Calculated properties

HSE06 run on P3Pd2Pt2Sr2(100) surface (I-4m2), 8.3 Å film finished: density of states N(E) averaged over approximately EF ± 0.2 eV = 0.309 states/eV per atom
LDA run on LaAgAl4Ge2 (R-3m), (10-10) surface, 4.9 Å film finished: density of states N(E) averaged over approximately EF ± 0.2 eV = 0.609 states/eV per atom
PBEsol run on InNiGe (F-43m), (110) surface, 10.4 Å film finished: density of states N(E) averaged over approximately EF ± 0.2 eV = 0.484 states/eV per atom
PBEsol run on AlLa2Si (P2_1/m) finished: density of states N(E) averaged over approximately EF ± 0.2 eV = 0.907 states/eV per atom, Voigt–Reuss–Hill shear modulus = 23.78 GPa, Hill Young's modulus EH = 62.76 GPa, Poisson's ratio νH in the Hill approximation = 0.319, isotropic aggregate VP = 4.138 km s⁻¹, vt (polycrystal) = 2.132 km s⁻¹
HISS run on GeHf2Mn3(10-10) surface (P6_3/mmc), 12.8 Å film finished: density of states N(E) averaged over approximately EF ± 0.2 eV = 0.362 states/eV per atom, spin polarization near the Fermi level = -35.78 %, max. atomic spin moment ms = 4.251 μB
HSE06 run on Ca2ScPd3, (101) film, about 10 Å thick (on the ordered crystal's own axes), with Sr for the outermost Ca finished: density of states N(E) averaged over approximately EF ± 0.2 eV = 0.494 states/eV per atom
r²SCAN+D3(BJ) run on Ge2LaPd(001) surface (Cmcm), 8.8 Å film finished: density of states N(E) averaged over approximately EF ± 0.2 eV = 0.437 states/eV per atom
HSE06 run on AuCuIn4(101) surface (P4/mmm), 7.4 Å film (remark: doubtful) finished: density of states N(E) averaged over approximately EF ± 0.2 eV = 0.420 states/eV per atom